First-principles data

[r2SCAN meta-GGA] orthorhombic BaSm2O4 (barium samarium oxide) (Pnma, #62): compression modulus = 113 GPa
[r2SCAN meta-GGA] Au2InAl (P21/m): compression modulus = 97 GPa
[r2SCAN meta-GGA] orthorhombic La-Pd-Ga compound LaPd2Ga (Pnma, #62): compression modulus = 100 GPa
[r2SCAN meta-GGA] orthorhombic Hf2ZnB2 (hafnium zinc boride) (Cmmm, #65): compression modulus = 172 GPa
[r2SCAN meta-GGA] monoclinic Zr3GeAs5 (Pm, #6): compression modulus = 117 GPa
[r2SCAN+rVV10] hcp thallium: compression modulus = 37 GPa [expt.: bulk modulus = 35.9 GPa (298 K, isothermal)]
[r2SCAN meta-GGA] BiSc3Te2 (Immm): compression modulus = 65 GPa
[r2SCAN meta-GGA] AgMo6S8 Chevrel phase: compression modulus = 81 GPa